DFT results

Ba2ZrPbO6 [P4/mmm], 1 + 1 superlattice
functional: MACE-MPA-0 (machine-learned potential)
heat of formation: -2.60 eV atom⁻¹

CdCs2F6Pb [Fm-3m], 1 + 1 superlattice
functional: LDA
volume per atom: 18.9 Å3/atom

Ru2ZnGe [P4/mmm]
functional: r²SCAN
heat of formation: -0.12 eV atom⁻¹

Au3CuSn4 [P2/m]
functional: r²SCAN
volume per atom: 21.9 Å3/atom

BiGaInP [P3m1]
functional: LAK
density of states within about 0.4 eV of the Fermi energy: 0.245 states/eV per atom

C3HfNbTa [P3m1]
functional: PBEsol
unit cell dimension a: 3.181 angstrom
c lattice constant: 7.778 angstrom
volumetric mass density: 11.90 g/cm³
average distance from each atom to its closest neighbor: 2.235 angstrom
average bond length from Hf to its 6 closest atoms: 2.279 angstrom

As4Mo2NbTa [Pm], 1 + 1 superlattice
functional: PBE
volume per atom: 17.3 Å3/atom

Cd2ClP [P3m1]
functional: PBEsol
volume per atom: 27.2 Å3/atom

Sc2AlGaN4 [P3m1], 1 + 1 superlattice
functional: PBEsol
theoretical E_g: 2.56 eV

PbSSnTe [R3m]
functional: PBEsol
remark: doubtful: the gap is so narrow that the bands may be inverted
directional harmonic mean hole mass ⟨1/m_h*⟩⁻¹: 0.097 m₀

Cl2Pb, freestanding sheet, two layers, parallel, Cl over a deeper Cl
functional: LDA
theoretical direct band gap: 3.003 eV

AsBrZr, freestanding sheet, two layers, parallel, As over Br
functional: LDA
binding energy per unit area between the two layers: 0.126 J m⁻²

AgPb [P4/mmm], 1 + 1 superlattice
functional: EAM (force field)
remark: doubtful
G_H: 10.60 GPa
VRH Young's modulus: 30.20 GPa
Poisson's ratio (Voigt–Reuss–Hill average): 0.425

V2SSeTe2 [P3m1]
functional: PBE
density of states within about 0.4 eV of the Fermi energy: 0.516 states/eV per atom
spin polarization P close to the Fermi level: -25.02 %
maximum spin magnetic moment on a single atom: 1.087 μ_B

BiSbSe2Te, freestanding sheet, two layers, parallel, Se over Se
functional: PBEsol+D3(BJ)
E_vac − E_VBM: 5.26 eV

Pt3Se4Te2, freestanding sheet, two layers, turned 180°, Se over Te
functional: LDA
remark: doubtful
density of states within about 0.2 eV of the Fermi energy: 0.274 states/eV per atom